Computed values

At the HSE06 level, AlSb$_3$O$_6$ in Cmc2$_1$ shows a computed band gap of 4.2 eV.
According to r²SCAN, a (112)-oriented Zn$_4$Mg$_8$Sr surface in I4/mmm has a surface energy of 0.8 J/m2.
At the r²SCAN level, a (001)-oriented stannite copper cadmium germanium selenide surface (remark: may be polar) shows a surface energy of 0.9 J/m2.
According to the study of adsorption in HSE06+D4 (starting from r2SCAN's structures), a (010)-oriented RuMg$_2$Dy surface in Pnma has an adsorption energy of H by HSE06+D4 of -1.03 eV, an adsorption energy of N by HSE06+D4 of -1.01 eV and an adsorption energy of H less that of N by HSE06+D4 of -0.02 eV.
At the r2SCAN0 level, sodium metaphosphate in P-1 shows a magnetic moment of 0.0 μB/atom.
According to r²SCAN, Ir3Sn7 in Im-3m has a formation energy of -0.2 eV/atom.
According to r²SCAN, CrSi2-type Sn$_2$Hf has a magnetic moment of 0.0 μB/atom.
According to G0W0 with spin-orbit coupling, Zn$_2$GeSe$_4$ in I-42m has a computed band gap of 2.8 eV.
At the r²SCAN level, In$_6$TeO$_{12}$ in R-3 shows a bulk modulus of 171 GPa.
At the HSE06 level, RhAsSe in P213 shows a computed least direct gap of 1.95 eV.
At the the study of adsorption in BEEF-vdW (on RPBE's structures) level, a (31-2)-oriented Ti$_3$Hf$_2$C$_4$ surface in C2/m (slab: large) shows a spread of the adsorption energy of Cl over BEEF-vdW's ensemble of 0.25 eV.
At the r²SCAN level, InTa$_4$C$_2$ in Cmcm shows a magnetic moment of 0.0 μB/atom.
According to the study of a defect in DD-RSH-CAM (with r2SCAN+rVV10's lattice and size correction), C at an interstitial site in Zn$_2$HgTe$_3$ in Cc has a defect's donor level by DD-RSH-CAM, below the conduction-band bottom of 1.33 eV, a defect's acceptor level by DD-RSH-CAM, above the valence-band top of 1.19 eV and a defect's deepest level by DD-RSH-CAM, from the nearer band edge of 0.62 eV.
At the r²SCAN level, F at an interstitial site in Al$_6$MoTi in P4/mmm shows a binding energy of one added F atom of 0.93 eV, a volume that one added F atom takes up of 15.8 Å³ and a change of the cell's net moment with one F atom added of 0.00 μB.
At the r²SCAN level, Mo6RuGa in Pm-3 shows a largest atomic moment of 0.43 μB, a magnetisation of 0.10 T, a size of the spin polarisation at Fermi level of 6 % and a lead of parallel spins over the best other order of 16 meV per magnetic atom.
According to r²SCAN, B20 AlPd has a shear modulus of 73 GPa and a Young's modulus of 191 GPa.
According to r²SCAN, Zn$_5$Mn$_2$ in C2/c has a volume of 14 Å³/atom.
According to r²SCAN, Ti$_{16}$N in P-3m1 (spin-paired calculation) has a density of 4.61 g/cm³, a cohesive energy of 4.93 eV/atom and a states at Fermi level of 0.696 per eV per atom.
At the r²SCAN level, Hf4TaC5 in R-3m shows an elongation of the equilibrium shape of 1, a flatness of the equilibrium shape of 1, a share of the equilibrium shape on its main form of face of 100 %, a mean surface energy of the equilibrium shape of 1.769 J/m², a formation energy of a 5 nm particle of -0.826 eV per atom and a sphericity of the equilibrium shape of 0.81.
At the r2SCAN+rVV10 level, the (103) surface of BeIn2Se4 in I-42m shows an ionization potential of 6.4 eV.
At the r2SCAN+rVV10 level, SnInS$_3$ in P-31m shows a bulk modulus of 32 GPa.
According to r²SCAN, AlGa$_2$Fe$_3$Si$_3$ in Cmcm (spin-paired calculation) has a density of 6.15 g/cm³, a cohesive energy of 4.31 eV/atom and a states at Fermi level of 0.24 per eV per atom.
At the the study of a defect in HSE06 (with r2SCAN+rVV10's lattice and size correction) level, a Br substitutional on O in C$_6$O$_3$N$_6$ in P6$_3$/m shows a defect's donor level by HSE06, below the conduction-band bottom of 1.61 eV and a defect's deepest level by HSE06, from the nearer band edge of 1.61 eV.
At the r²SCAN level, a neutral Al vacancy in NdAlO3 in R-3c (remark: 4f moments left out) shows a change of the net moment by a vacancy of 1 μB.